DFT results

## HfZrSnSe₆ (P312)
optB88-vdW results
lowest zone-center optical phonon frequency (negative if imaginary): 35.51 cm⁻¹

## ordered Hf₀.₅Zr₀.₂₅Ti₀.₂₅N (P-6m2)
PET-MAD-S 1.6 (machine-learned potential) results
lowest zone-center optical phonon frequency (negative if imaginary): 88.87 cm⁻¹

## wurtzite cadmium sulfide (P6₃mc), uniaxial [0001] strain of -1%
r2SCAN+D3(BJ)-ATM results
lowest zone-center optical phonon frequency (negative if imaginary): 40.78 cm⁻¹
⟨ε∞⟩: 5.390
static refractive index n(0) averaged over directions: 2.322
observed: unstrained CdS (greenockite, P63mc): refractive index 2.506 (at 589 nm); unstrained CdS (wurtzite, P63mc): electronic permittivity 5.31

## BaPdGe₃ (I4mm), pressure: 2 GPa
HSE06 results
lowest zone-center optical phonon frequency (negative if imaginary): 101.0 cm⁻¹

## LaCuAl₂Ga (I4mm), +3% biaxial strain parallel to (001)
MACE-MPA-0 (machine-learned potential) results
lowest zone-center optical phonon frequency (negative if imaginary): 87.67 cm⁻¹

## In₂SnF₄ (I4/mmm), at the lattice parameters of In₂PbF₄
r2SCAN+rVV10 results
lowest zone-center optical phonon frequency (negative if imaginary): -72.53 cm⁻¹

## brookite titanium dioxide, [100], [001] shear strain component = +4.5%
rigid-ion Morse (force field) results
lowest zone-center optical phonon frequency (negative if imaginary): 147.8 cm⁻¹

## ordered Ba₀.₅Sr₀.₅Au (P4/mmm)
HSE06 results
lowest zone-center optical phonon frequency (negative if imaginary): 49.64 cm⁻¹

## Sc₄SnO₈ (C2/m), at the lattice parameters of Sc₄GeO₈
PBEsol results
lowest zone-center optical phonon frequency (negative if imaginary): 103.2 cm⁻¹
⟨ε∞⟩: 4.413
static refractive index n(0) averaged over directions: 2.101

## BiTeS₂ (C2)
PET-OMat-S+D3(BJ) (machine-learned potential) results
lowest zone-center optical phonon frequency (negative if imaginary): 31.37 cm⁻¹

## W₂CoIr₃ (R-3m), at the lattice parameters of Nb₂CoIr₃
SevenNet-0 (machine-learned potential) results
lowest zone-center optical phonon frequency (negative if imaginary): -78.83 cm⁻¹

## TaNb₄Mo (Cmmm), uniaxial [100] strain of -1%
PBEsol results
lowest zone-center optical phonon frequency (negative if imaginary): 114.7 cm⁻¹

## Pt₃TeS₅ (Cm), uniaxial [010] strain of -3%
r2SCAN+D3(BJ) results
lowest zone-center optical phonon frequency (negative if imaginary): 56.54 cm⁻¹

## Ti3Ir2Pt (P4/mmm), -2.4% biaxial strain in the (001) plane
r2SCAN results
lowest zone-center optical phonon frequency (negative if imaginary): 66.24 cm⁻¹

## AuAlTe2 (R-3m)
r2SCAN results
lowest zone-center optical phonon frequency (negative if imaginary): 48.41 cm⁻¹
⟨ε∞⟩: 8.991
static refractive index n(0) averaged over directions: 2.998

## LaLu₃S₄F₄ (Imm2)
r2SCAN results
lowest zone-center optical phonon frequency (negative if imaginary): 57.39 cm⁻¹
⟨ε∞⟩: 5.340
static refractive index n(0) averaged over directions: 2.311

## GeF4 (I-43m)
PBEsol+D3(BJ) results
lowest zone-center optical phonon frequency (negative if imaginary): 122.6 cm⁻¹

## LaNiAs (P63/mmc)
PBEsol results
lowest zone-center optical phonon frequency (negative if imaginary): 65.29 cm⁻¹

## Hf3Si2 (P4/mbm), +1% biaxial strain in the (001) plane
r2SCAN results
lowest zone-center optical phonon frequency (negative if imaginary): 99.18 cm⁻¹

## ordered Cs₀.₅K₀.₅Li₂As₀.₅P₀.₅ (Pmm2)
PBEsol results
lowest zone-center optical phonon frequency (negative if imaginary): 49.86 cm⁻¹

## NbCo3Al2 (P4/mmm), at 10 GPa
SevenNet-0 (machine-learned potential) results
lowest zone-center optical phonon frequency (negative if imaginary): 92.66 cm⁻¹

## SbGaSSe₂ (R3m)
PET-OMat-S+D3(BJ) (machine-learned potential) results
lowest zone-center optical phonon frequency (negative if imaginary): 27.70 cm⁻¹

## In₄Al₂PAs₅ (P3m1)
PET-MAD-S 1.6 (machine-learned potential) results
lowest zone-center optical phonon frequency (negative if imaginary): 31.22 cm⁻¹

## hexagonal Mn₃Ge (P6₃/mmc), -2.4% biaxial strain parallel to (11-20)
PET-OMat-S (machine-learned potential) results
lowest zone-center optical phonon frequency (negative if imaginary): 120.6 cm⁻¹

## Pt4Te4SSe3 (Cm)
r2SCAN+rVV10 results
lowest zone-center optical phonon frequency (negative if imaginary): 85.74 cm⁻¹

## SrPtSn (P4/nmm)
SevenNet-l3i5 (machine-learned potential) results
lowest zone-center optical phonon frequency (negative if imaginary): -34.32 cm⁻¹

## MoNi₂Al (P4/mmm)
PET-OMat-S (machine-learned potential) results
lowest zone-center optical phonon frequency (negative if imaginary): 155.1 cm⁻¹

## TaNiGe (Pnma)
PET-OMAD-S (machine-learned potential) results
lowest zone-center optical phonon frequency (negative if imaginary): 49.54 cm⁻¹

## epsilon-tantalum nitride (P-62m), pressure: 8 GPa
PET-MAD-S 1.6 (machine-learned potential) results
lowest zone-center optical phonon frequency (negative if imaginary): 165.9 cm⁻¹

## CaIrCuZn (R3m)
MACE-MPA-0 (machine-learned potential) results
lowest zone-center optical phonon frequency (negative if imaginary): 70.07 cm⁻¹

## Ba3Mg2Cu2Bi4 (P-3m1)
WC results
lowest zone-center optical phonon frequency (negative if imaginary): 34.79 cm⁻¹

## vanadium aluminum carbide MAX phase (P6₃/mmc), uniaxial [11-20] strain of -1%
PET-MAD-S 1.6 (machine-learned potential) results
lowest zone-center optical phonon frequency (negative if imaginary): 106.5 cm⁻¹